{"formula": "Al3Sn2F17", "sg": "Cm", "xc": "the RPA on a reaction (on r2SCAN's orbitals, with some energies from r2SCAN)", "remark": "from its rivals and with the correction of another form of a product", "average potential for lithium uptake down to 1.5 V in the random phase approximation [V]": 3.26}
{"formula": "Sn4O(PO4)2", "sg": "I-42m", "case": "reaction: cathode_Li", "xc": "the RPA on a reaction (on r2SCAN's orbitals, with some energies from r2SCAN+rVV10)", "remark": "from its rivals", "average potential for lithium uptake down to 1.5 V in the random phase approximation [V]": 2.60}